Calculated properties

Task: estimate the HSE result for a neutral H interstitial defect (H_i) in NiRh2Ta in P4/mmm (32-atom cell).
Answer: near-Fermi-level density of states (DOS, window half-width ≈ 0.4 eV) 0.504 states/eV per atom

Task: estimate the r²SCAN+rVV10 result for Ni substituting for Ga in V2GaC in P63/mmc (1 in 8).
Answer: near-Fermi-level density of states (DOS, window half-width ≈ 0.4 eV) 0.572 states/eV per atom

Q: What does TM give for a Sb substitutional on Ta (SbTa) in a sheet of S4Se2TaW2 (1 in 5)?
A: The near-Fermi-level density of states (DOS, window half-width ≈ 0.4 eV) is 0.253 states/eV per atom.

Q: What does r²SCAN give for MgPd2Y3 in P4/mmm?
A: The near-Fermi-level density of states (DOS, window half-width ≈ 0.4 eV) is 0.680 states/eV per atom.

Q: What does r²SCAN give for a neutral Al-on-Ge antisite defect (AlGe) in AlGeLa in P63/mmc (48-atom cell) (remark: doubtful)?
A: The near-Fermi-level density of states (DOS, window half-width ≈ 0.4 eV) is 0.289 states/eV per atom.

Q: What does LDA give for a Pt substitutional on Ag (PtAg) in AgAu5 in P-6m2 (1 in 4) (remark: doubtful)?
A: The near-Fermi-level density of states (DOS, window half-width ≈ 0.4 eV) is 0.318 states/eV per atom.

Task: estimate the r²SCAN result for a Hf substitutional on Zr (HfZr) in AuInZr in P63mc (1 in 12).
Answer: near-Fermi-level density of states (DOS, window half-width ≈ 0.4 eV) 0.293 states/eV per atom

Task: estimate the OFR2 result for AgCuIn4 in Fmmm.
Answer: near-Fermi-level density of states (DOS, window half-width ≈ 0.4 eV) 0.358 states/eV per atom

Task: estimate the r²SCAN+rVV10 result for Si4VW in P4/mmm.
Answer: near-Fermi-level density of states (DOS, window half-width ≈ 0.4 eV) 0.289 states/eV per atom

Task: estimate the MGGAC result for Al5CuFeLa in C2.
Answer: near-Fermi-level density of states (DOS, window half-width ≈ 0.4 eV) 0.492 states/eV per atom

Task: estimate the HSE result for Sc substituting for Zr in Zr2Ti3CrN6 in P-1 (1 in 4) (remark: doubtful: the cell isn't fully relaxed).
Answer: near-Fermi-level density of states (DOS, window half-width ≈ 0.4 eV) 0.273 states/eV per atom, spin polarisation in the vicinity of the Fermi level -20.46 %, M_tot per cell 3.755 μ_B and maximum site-projected spin moment 2.468 μ_B

Task: estimate the r²SCAN result for Ba6RhSb2 in P31m.
Answer: near-Fermi-level density of states (DOS, window half-width ≈ 0.4 eV) 0.786 states/eV per atom